First-principles data

Task: estimate the r2SCAN result for a Ga atom (neighbours O at 1.81, 1.89 and 1.89 Å; H at 1.62 Å; nearest metal In at 3.04 Å; 1.62 Å from the defect) at an O vacancy holding one H (charge 0; as H on metal; the missing O was bonded to 1 In, 1 Ga and 1 Zn; nearest metals Ga at 2.0 Å, In at 2.1 Å, Zn at 2.5 Å, Zn at 3.3 Å and Zn at 3.7 Å) in non-crystalline In–Ga–Zn oxide with [In]:[Ga]:[Zn] = 5:1:6 (remark: not checked against measurements; a learned potential made the glass; it may ionize in a larger cell; this method's Ga and In couplings were 30 to 70% too small in two measured radicals; the isotropic part lacks core polarization; this form is never the stable one in HSE06).
Answer: Ga-69 isotropic HFCC 171 MHz, ⁶⁹Ga principal HFCC (smallest in magnitude) 158 MHz, principal ⁶⁹Ga HFCC (middle in magnitude) 160 MHz and largest-magnitude principal component of the gallium-69 hyperfine interaction 196 MHz

Q: What does r2SCAN give for a Ga atom (neighbours O at 1.87, 1.88 and 1.90 Å; nearest metal Ga at 2.86 Å; 1.7 Å from the defect) with the most spin in its sphere at an O vacancy with one H 2.9 Å away (charge 0; as H on metal; the missing O was bonded to 3 Ga; the metals nearest to the vacant site are Ga at 1.7 Å, Ga at 1.8 Å, Ga at 2.2 Å, Ga at 3.4 Å and Ga at 3.4 Å) in amorphous Ga-Zn-O with Ga:Zn = 5:1 (remark: not checked against measurements; a learned potential made the glass; this method's Ga and In couplings were 30 to 70% too small in two measured radicals; the isotropic part lacks core polarization; this form is never the stable one in HSE06)?
A: The Ga-69 isotropic HFCC is 2360 MHz, the ⁶⁹Ga principal HFCC (smallest in magnitude) is 2289 MHz, the principal ⁶⁹Ga HFCC (middle in magnitude) is 2293 MHz and the largest-magnitude principal component of the gallium-69 hyperfine interaction is 2499 MHz.

Q: What does r2SCAN give for a Ga atom (neighbours O at 1.89, 1.89 and 1.94 Å; nearest metal In at 2.99 Å; 1.88 Å from the defect) with the most spin in its sphere at an O vacancy holding one H (charge 0; as H on metal; the missing O was bonded to 2 In and 1 Ga; nearest metals Ga at 1.9 Å, In at 2.3 Å, Zn at 2.7 Å, In at 2.7 Å and In at 3.6 Å) in amorphous InGaZnO4 cooled from the melt at 270 K/ps (remark: not checked against measurements; a learned potential made the glass; it may ionize in a larger cell; this method's Ga and In couplings were 30 to 70% too small in two measured radicals; the isotropic part lacks core polarization; this form is never the stable one in HSE06)?
A: The Ga-69 isotropic HFCC is 4092 MHz, the ⁶⁹Ga principal HFCC (smallest in magnitude) is 4013 MHz, the principal ⁶⁹Ga HFCC (middle in magnitude) is 4015 MHz and the largest-magnitude principal component of the gallium-69 hyperfine interaction is 4249 MHz.

Task: estimate the LAK on r²SCAN geometries result for a Ga atom (neighbours O at 1.83, 1.83, 1.86 and 1.88 Å; nearest metal In at 3.18 Å; 7.27 Å from the defect) at an O vacancy (charge +1; the missing O was bonded to 2 Ga and 1 Zn; nearest metals Ga at 1.9 Å, Zn at 2.3 Å, Ga at 2.4 Å, Zn at 3.1 Å and Ga at 3.5 Å) in non-crystalline In–Ga–Zn oxide with [In]:[Ga]:[Zn] = 1:1:2 (remark: not checked against measurements; a learned potential made the glass; the isotropic part lacks core polarization; this form is never the stable one in HSE06).
Answer: Ga-69 isotropic HFCC 113 MHz, ⁶⁹Ga principal HFCC (smallest in magnitude) 107 MHz, principal ⁶⁹Ga HFCC (middle in magnitude) 107 MHz and largest-magnitude principal component of the gallium-69 hyperfine interaction 124 MHz

Task: estimate the HSE06 on r²SCAN geometries result for a Ga atom (neighbours O at 1.84, 1.88, 1.88 and 1.93 Å; nearest metal Ga at 2.85 Å; 2.32 Å from the defect) at an O vacancy holding one H (charge 0; as H on metal; the missing O was bonded to 1 In and 2 Ga; nearest metals Ga at 1.8 Å, Ga at 2.3 Å, Ga at 3.1 Å, In at 3.4 Å and Ga at 3.5 Å) in non-crystalline In–Ga–Zn oxide with [In]:[Ga]:[Zn] = 1:2:1 (remark: not checked against measurements; a learned potential made the glass; this method's Ga and In couplings were 30 to 70% too small in two measured radicals; the isotropic part lacks core polarization; this form is never the stable one in HSE06).
Answer: Ga-69 isotropic HFCC 51.0 MHz, ⁶⁹Ga principal HFCC (smallest in magnitude) 48.7 MHz, principal ⁶⁹Ga HFCC (middle in magnitude) 49.7 MHz and largest-magnitude principal component of the gallium-69 hyperfine interaction 54.6 MHz

Q: What does LAK on r²SCAN geometries give for a Ga atom (neighbours O at 1.87, 1.87, 2.07 and 2.12 Å; nearest metal Ga at 2.97 Å; 3.71 Å from the defect) with the most spin in its sphere at an O vacancy holding one H (charge 0; as H on metal; the missing O was bonded to 1 In and 2 Ga; nearest metals Ga at 1.8 Å, Ga at 2.2 Å, In at 2.2 Å, Ga at 2.9 Å and Ga at 3.3 Å) in amorphous In-Ga-O with In:Ga = 1:5 (remark: not checked against measurements; a learned potential made the glass; it may ionize in a larger cell; the isotropic part lacks core polarization; this form is never the stable one in HSE06)?
A: The Ga-69 isotropic HFCC is 2957 MHz, the ⁶⁹Ga principal HFCC (smallest in magnitude) is 2883 MHz, the principal ⁶⁹Ga HFCC (middle in magnitude) is 2887 MHz and the largest-magnitude principal component of the gallium-69 hyperfine interaction is 3099 MHz.